Computed values

When the reaction Ti(N(CH3)2)(NH)* → Ti(HN(CH3)2)N* on N/Ti-terminated TiN(100) is calculated with harmonic transition-state theory on r²SCAN+rVV10//rev-vdW-DF2 (remark: the same calculation in rev-vdW-DF2 missed its lab check on barriers), the decadic logarithm of the forward rate coefficient in s⁻¹ at 200 °C is -9.6, the decadic logarithm of the forward rate coefficient in s⁻¹ at 300 °C is -5.5, the decadic logarithm of the forward rate coefficient in s⁻¹ at 400 °C is -2.7 and the log10 kr (s⁻¹) for the reverse reaction at 300 °C is 6.6.

We ran ωB97M-V without VV10//ωB97X-D3(BJ) on gaseous Rh(Me-amd)(CO)2 (name: dicarbonyl(N,N'-dimethylacetamidinato)rhodium) (remark: not checked against measurements) and found that its mean static electronic polarizability volume α′ is 19.4 Å³.

When adsorbed PF on the Si-terminated (011) facet of IrSi (axes chosen so that b < a < c) is calculated with rev-vdW-DF2, the Bader charge on the adsorbate (net) is -0.14 e, the ΔΦ (after minus before adsorption) at one adsorbate per 1.57 nm² is 0.10 eV and the ω_max of the adsorbate (harmonic) is 736 cm^-1.

When a free pair of neutral ruthenium and xenon atoms (for the lowest-energy unrestricted determinant found) is calculated with scalar-relativistic LDA (remark: unlike r2SCAN's), the excess of α over β electrons at an interatomic distance of 0.5 Å is 2 and the excess of α over β electrons at an interatomic distance of 2.6 Å is 2.

When the C40 NbSi2(0001)/Cl/C40 NbSi2(0001) junction with 6.7 Cl atoms/nm² (stack order bottom → top, close-packed rows ∥) is calculated with PBEsol (remark: the same calculation in r2SCAN missed its lab check; an idealized interface; the parted faces rebuild), the work of separation along the weakest cleavage plane is 0.64 J/m2.

When N at the Σ3 (111)[1-10] symmetric tilt grain boundary in bcc Mo (1.45 solute atoms per nm²) is calculated with r²SCAN (remark: this method missed its lab check), the strongest-binding-site segregation energy, relative to the most stable site in bulk Mo (negative if bound) is -2.46 eV.

We ran ωB97M-V without VV10//ωB97X-D3(BJ) on gaseous Se(NH2)(NEtMe) (name: amido(ethylmethylamido)selenium) (remark: not checked against measurements) and found that its mean static electronic polarizability volume α′ is 12.7 Å³.

We ran r²SCAN on an O atom (bonded to 2 In, 1 Ga and 1 Zn; 3.43 Å from the defect) at interstitial H (charge +1; as a hydroxyl; nearest metals Ga at 2.5 Å, Ga at 2.5 Å, In at 2.6 Å, Ga at 2.9 Å and Ga at 3.3 Å) in amorphous oxide with a metal composition of In:Ga:Zn = 1:2:1 (remark: such values missed their lab check; a learned potential made the glass) and found that its C_Q(¹⁷O) is 2.71 MHz and its electric-field-gradient (EFG) asymmetry η is 0.85.

We ran PBEsol + defect scattering theory on a v(Ta) center in Ta2Si (ditantalum silicide) (I4/mcm, no. 140) (remark: not checked against measurements; spin-orbit coupling would change it) and found that its Δρ0,avg/c in the dilute limit is 57.4 μΩ cm per at.%.

We ran r²SCAN on a Ga atom (bonded to 4 O; 3.76 Å from the defect) at interstitial H (charge -1; as H on metal; nearest metals Zn at 1.8 Å, In at 1.9 Å, In at 2.8 Å, Ga at 2.8 Å and In at 3.1 Å) in a-InGaZnO4 at a low density of 5.24 g/cm³ (remark: such values missed their lab check; a learned potential made the glass; usually not the lowest form at this charge) and found that its ⁷¹Ga quadrupole coupling constant (C_Q) is -14.9 MHz and its electric-field-gradient (EFG) asymmetry η is 0.82.

When a 6-atom W cluster on bare β-Si3N4(0001) (lowest total energy among the structures sampled, no cluster-surface reaction) is calculated with HSE06+D3(BJ)//r²SCAN+rVV10 (remark: the same calculation in r2SCAN+rVV10 missed its lab check; rests on an intact structure that is metastable against reacting with the surface; the program warned about an electronic state; the surface is metastable, as it has a lower form), the binding energy per atom relative to isolated adatoms (positive = bound) is -0.34 eV, the E_bind per atom, free-atom reference (positive = stable) is 6.51 eV and the reaction energy for dissociation into adsorbed fragments of 4 and 2 atoms is -0.73 eV.

We ran RPBE on rescaled r²SCAN geometries on Al3Sc (scandium trialuminide) (Pm-3m, no. 221) (remark: not checked against measurements) and found that its area-normalized bulk ballistic conductance G_bal/A along [011] at 300 K is 0.562 ×10¹⁵ S/m².

We ran harmonic transition-state theory on rev-vdW-DF2 on CCHCO(a) → CHC(a) + CO(a) on the nickel (111) surface (remark: this method missed its lab check on barriers) and found that its decadic logarithm of the forward rate coefficient in s⁻¹ at 200 °C is 9.1, its decadic logarithm of the forward rate coefficient in s⁻¹ at 300 °C is 10.0, its decadic logarithm of the forward rate coefficient in s⁻¹ at 400 °C is 10.6 and its 300 °C reverse rate constant per site at unit coverages, log10(k/s⁻¹) is 0.3.

When B-substituted 3C-SiC (F-43m) at a doping level of 3.0×10²¹ atoms/cm³ (6.25% of C lattice positions) (periodic dopants in charge state q = 0, undoped lattice parameters from r2SCAN, w/o SOC) is calculated with TASK on r²SCAN geometries (remark: not checked against measurements; the mass is rough, as the band is strongly mixed), the relative band velocity at EF (doped/undoped, with the dopant-array band-folding correction) is 1.01.

When a freestanding HfO2 membrane with (210) faces and 12 cation layers, derived from the antipolar orthorhombic Pbca polymorph (indexed with a = 10.0 Å, b = 5.2 Å, c = 5.0 Å, no adsorbates) is calculated with r²SCAN+rVV10 (remark: not checked against measurements), the mean d(M–O_2c) at the surface is 1.99 Å, the mean Bader charge qB of μ_2-O at the surface is -1.25 e, the mean d(M–O_3c) at the surface is 2.10 Å and the mean Bader charge qB of μ_3-O at the surface is -1.31 e.

We ran CCSD(T)//ωB97X-D3(BJ) on H⁺ fragment ion production via e⁻ + MoHF → MoF + H⁺ + 2e⁻ in the gas phase (remark: not checked against measurements) and found that its 0 K thermochemical limit for the reaction is 16.16 eV.

When an F atom (bonded to C, and to Ru of the surface; F-C 1.41 Å, F-surface Ru 2.41 Å) of intact adsorbed hexafluorobutadiene on clean Ru(0001) (coverage = 0.99/nm2) is calculated with PBEsol ΔSCF on r²SCAN+rVV10 geometries (remark: not checked against measurements), the chemical shift ΔEb of the F 1s photoelectron line against C4F6 vapour (F on C, 1.35 Å from its non-hydrogen neighbour) once the substrate's work function before adsorption is added is -2.76 eV.

We ran r²SCAN+rVV10 on the ligand transfer F* + HCl → Cl* + HF, which hands Cl to a top Al atom (originally bonded to 2 O and 2 F) on fluorinated alpha-Al2O3(0001), 10.2 F/nm² (periodic surface cell, 1.37 nm² in area) (remark: the starting site has a lower form) and found that its d(Cl–Al) of the new bond in the product is 2.06 Å.

When surface-bound CH3CHC on aluminum-terminated Al3Ti(110) is calculated with optB88-vdW//rev-vdW-DF2 (remark: the same calculation in rev-vdW-DF2 missed its lab check), the formation energy referenced to gas-phase CH4 and H2 is 2.76 eV.

We ran HSE06+rVV10 on r²SCAN+rVV10 geometries on Zn on free-standing graphene with a quadruple vacancy formed by removing one C and its three nearest neighbours (remark: not checked against measurements; a lower path may be missing) and found that its Eb for penetration through the sheet, from the landing site is 0.84 eV.

We ran rev-vdW-DF2 on the bond scission of adsorbed BH2 that gives BH* and H* on tungsten (110) (remark: this method missed its lab check) and found that its Ea from the adsorbed reactant is 0.37 eV.

We ran r²SCAN on B-doped Si3Ge (P-4m2, 0.694% of Si sites substituted, 2.5×10²⁰ cm⁻³) (ordered alloy, periodic array of neutral dopants, site beside 4 Si, at the undoped r2SCAN lattice, site symmetry -42m, no spin-orbit coupling) (remark: the same calculation in HSE06 missed its lab check; another form is close in energy, and other methods may prefer it) and found that its calculated energy gap change of the dopant-free host with an equal number of holes in a homogeneous neutralizing background is 0.005 eV, its hole optical effective mass (undoped host, same hole concentration, jellium background) is 0.317 m0 and its unscreened plasma energy of the pristine host with as many holes and a uniform compensating background charge is 1.04 eV.

When a Zn atom (bonded to 4 O; 2.59 Å from the defect) at interstitial H (charge -1; as H on metal; nearest metals Zn at 1.7 Å, In at 1.9 Å, Zn at 2.6 Å, Zn at 2.8 Å and Zn at 3.2 Å) in amorphous In-Zn-O with In:Zn = 1:3 is calculated with r²SCAN (remark: not checked against measurements; a learned potential made the glass; usually not the lowest form at this charge; without the cell's charged background, about 0.2 eV higher per unit of positive charge; with the core hole its sign may differ), the initial-state chemical shift of the Zn 1s binding energy from its mean in the defect-free film is -0.10 eV and the Zn 1s BE shift (initial state only, same atom, defective minus pristine) is -0.02 eV.

We ran rev-vdW-DF2 on the band of the C-C stretch of CH bonded to two C and Hf (the higher in wavenumber of 2 such; 2 modes per cell) at the reacting site after the step O-Hf(C5H5)(NMe2)2* → O-HfH(C5H5)(NMe2)* + MeN=CH2 (earlier: HfCp(NMe2)3 binds at O-H and loses NMe2 as HNMe2) on α-cristobalite SiO2(101) with 4.9 single silanols per nm² (1.6 nm² cell) (remark: not checked against measurements; the product may have lower forms) and found that its per-cell infrared absorption intensity for light polarized normal to the surface is 0.2 km/mol.

When amorphous La2Si2O7 with one added Ru atom (defect charge +2, ensemble average over cells) is calculated with r²SCAN (remark: a learned potential made the glass), the Bader charge of Ru at the start of migration is 1.05 e, the net spin moment at the initial site of the migration path is 2 μ_B, the Ru nearest-neighbor distance before migration is 1.90 Å and the initial-state strain energy of the glass matrix for migration is 3.45 eV.

When an O atom (bonded to 3 In and 1 Ga; to 2 In and 1 Ga without the defect; 3.58 Å from the defect) at interstitial H (charge -1; as H on metal; nearest metals Ga at 1.8 Å, In at 2.0 Å, Zn at 2.4 Å, In at 2.5 Å and Ga at 2.8 Å) in amorphous In-Ga-Zn oxide (In:Ga:Zn = 3:2:1) is calculated with r²SCAN (remark: such values missed their lab check; a learned potential made the glass; usually not the lowest form at this charge; includes a lasting rearrangement of the glass), the C_Q(¹⁷O) is 3.59 MHz and the electric-field-gradient (EFG) asymmetry η is 0.28.

When gaseous Ru(CO)2(CNMe)⁺ (doublet, cation of: dicarbonyl(methyl isocyanide)ruthenium) is calculated with ωB97X-D3(BJ), the shortest centre–ligand Ru–C bond distance is 1.847 Å, the max. central atom-ligand distance d(Ru-C) is 2.056 Å, the minimum C-Ru-C angle is 89 deg and the maximum bond angle θ(C-Ru-C) is 180 deg.

When an In atom (neighbours O at 2.01, 2.08, 2.18, 2.23 and 2.24 Å; nearest metal Zn at 2.93 Å; 5.02 Å from the defect) at an O vacancy (charge +1; the missing O was bonded to 1 In, 1 Ga and 2 Zn; nearest metals Zn at 1.8 Å, Zn at 1.8 Å, In at 2.6 Å, Ga at 2.9 Å and Zn at 3.5 Å) in amorphous In-Ga-Zn oxide (In:Ga:Zn = 5:1:6) is calculated with HSE06 on r²SCAN geometries (remark: a learned potential made the glass; it may ionize in a larger cell; this form is never the stable one in HSE06), the Ns↑ − Ns↓ in the atom's PAW sphere is 0.003 electrons, the np↑ − np↓ within the atomic PAW sphere is 0.002 electrons and the d spin density integrated over the atom's PAW sphere is 0.000 electrons.

When RuCp2 adsorbed on chlorinated rutile TiO2(110), with 2.6 terminal Cl and 2.6 bridging Cl per nm² (adsorbed without dissociation, 0.87/nm²) is calculated with r²SCAN+rVV10 (remark: the gap nearly closes, so it's sensitive to the cell and method), the E_def(surface) is 0.10 eV, the E_def(adsorbate) is 0.08 eV, the interaction energy of the deformed adsorbate and surface is -1.11 eV and the change in nonlocal dispersion energy on adsorption is -0.62 eV.

When a free pair of neutral chromium and lanthanum atoms (vs. Ecm, classical scattering on the repulsive part of V(r), lowest state found) is calculated with scalar-relativistic ωB97M-V (remark: not checked against measurements), the MTCS at 100 eV is 4.19 Å², the MTCS at 300 eV is 2.69 Å², the MTCS at 1000 eV is 1.48 Å² and the MTCS at 3000 eV is 0.782 Å².

We ran r²SCAN+rVV10 on single Fe atom on freestanding 1H-MoSe2 monolayer with one Se vacancy in the top Se layer (remark: not checked against measurements) and found that its crossing barrier from the upper face to the lower face, with the landed adatom as initial state is 2.61 eV and its penetration barrier from below, relative to the landing site is 0.63 eV.

When gaseous Ga(NH2)3⁻ (doublet, anion of: triamidogallium) is calculated with ωB97X-D3(BJ) (remark: the ion is at best metastable), the ZPE is 2.031 eV.